Simulation summary

cubic Mn2FeZn in F-43m was studied in LDA, where its D(E) averaged from about 0.2 eV below to about 0.2 eV above EF equals 1.500 states/eV per atom, its average vF equals 1.124 10⁵ m/s, its spin polarization ratio near the Fermi energy equals 47.30 % and its maximum atom-resolved spin moment equals 2.764 Bohr magnetons.
rhombohedral ordered In0.4Al0.6As0.4Sb0.6 in R3m was studied in SevenNet-0 (machine-learned potential), where its elastic stiffness coefficient c44 equals 15.83 GPa, its νH equals 0.337, its theoretical Vickers hardness (Hv, empirical model) equals 2.556 GPa, its polycrystalline longitudinal sound velocity equals 3.883 km s⁻¹, its aggregate shear-wave velocity VS equals 1.925 km s⁻¹ and its elastic-constant Debye temperature TD equals 207.0 K.
Within PBEsol, RbPN2 in Fd-3m is found to have a VRH shear modulus G of 115.2 GPa, an E_VRH of 283.5 GPa, an elastic stiffness coefficient c11 of 266.3 GPa, an elastic stiffness coefficient c12 of 129.6 GPa and an elastic stiffness coefficient c44 of 163.5 GPa.
Within PBEsol, Mn3FeAl4 in P4/mmm is found to have a total magnetic moment per atom of 0.8 μ_B/atom.
Within HISS, tetragonal Mg4LaSi3 in P4/mmm is found to have a computed E_gap of 0.0 eV.
Within PBEsol, trigonal RhCuAl in P-3m1 is found to have a D(E) averaged from about 0.2 eV below to about 0.2 eV above EF of 0.489 states/eV per atom, a direction-averaged Drude plasma frequency of 5.601 eV, an intraband plasma energy for polarisation parallel to the basal plane of 5.709 eV, an ωp ∥ c of 5.378 eV, an orientationally averaged ρλ figure of merit of 9.359 10⁻¹⁶ Ω m² and a basal-plane resistivity scaling figure of merit (ρ0λ) of 8.739 10⁻¹⁶ Ω m².
Within LDA, tetragonal CuAgZnGeS4 in I-4 (remark: doubtful: it includes the strain energy of another functional's geometry) is found to have a ΔHf of -0.5 eV atom⁻¹.
Within PBEsol, monoclinic ordered Ta5Mo0.5W0.5 in C2/m (+0.75% biaxial strain in the (001) plane) is found to have a D(E) averaged from about 0.4 eV below to about 0.4 eV above EF of 1.129 states/eV per atom, an E_strain of 1.828 meV/atom and an average in-plane stress (tensile positive) of 2.030 GPa.
tetragonal Cd2BaP2 in I4/mmm was studied in PBEsol, where its ΔHf equals -0.5 eV atom⁻¹.
Within SOGGA, cubic SnCoGe in F-43m is found to have a D(E) averaged from about 0.2 eV below to about 0.2 eV above EF of 0.501 states/eV per atom, a VRH shear modulus G of 37.54 GPa, an E_VRH of 102.5 GPa, an elastic stiffness coefficient c11 of 192.6 GPa, an elastic stiffness coefficient c12 of 93.85 GPa and an elastic stiffness coefficient c44 of 31.22 GPa.
hexagonal TaWPt6 in P-6m2 was studied in SCAN, where its volume equals 15 Å^3/atom.
trigonal Mg6Ag2Pd in P-3m1 was studied in r²SCAN+SOC, where its D(E) averaged from about 0.2 eV below to about 0.2 eV above EF equals 0.289 states/eV per atom.
tetragonal RuCu3Al4 in P4/mmm was studied in r²SCAN (remark: without LO-TO splitting), where its ω_max(Γ) equals 420 1/cm.
tetragonal MnFeO2 in P4/mmm was studied in rVV10, where its ΔHf equals -1.1 eV atom⁻¹.
Within HSE06, rhombohedral ordered Sn0.5Ge2Si0.5N4 in R3m is found to have a computed lowest direct bandgap of 2.834 eV.
Within PET-OMAD-S (machine-learned potential), GaAl2P3 in Immm is found to have a ΔHf of -0.3 eV atom⁻¹.
Within PBEsol, rhombohedral MgTaI4 in R-3m is found to have a D(E) averaged from about 0.2 eV below to about 0.2 eV above EF of 0.376 states/eV per atom.
tetragonal SrAu2MgSn in I-4m2 (on the lattice of SrAu2ZnSn) was studied in PBEsol, where its basal-plane ρe-ph at 300 K equals 21.18 μΩ cm, its c-axis electron-phonon resistivity at 300 K equals 22.97 μΩ cm, its electron-phonon coupling strength λ equals 0.453 and its electron mean free path (EMFP) at 300 K equals 6.690 nm.
O in P3221 was studied in r²SCAN+D3(BJ), where its volume equals 12 Å^3/atom.
Within OFR2, orthorhombic WNi2 in Immm (remark: doubtful: it includes the strain energy of another functional's geometry) is found to have a ΔHf of -0.1 eV atom⁻¹.
orthorhombic SrSnO3 in Cmcm (+1.6% uniaxial strain along [100], other dimensions held) was studied in r²SCAN, where its computed E_gap equals 2.9 eV. In the lab, unstrained SrSnO3 (Pnma) shows a band gap of 3.93 eV.
fluorite-type CoSi2 (+3% biaxial strain in the (110) plane) was studied in CHGNet 0.3.0 (machine-learned potential), where its E_strain equals 10.40 meV/atom and its average in-plane stress (tensile positive) equals 4.468 GPa.
orthorhombic SiH3Br in Cmc2_1 (at 3 GPa) was studied in HSE06+D3, where its computed E_gap equals 5.6 eV.
CaMgSeS in Amm2 (-3.6% uniaxial strain along [010], other dimensions held) was studied in HSE06, where its lowest zone-center optical phonon frequency (negative if imaginary) equals -123.7 1/cm.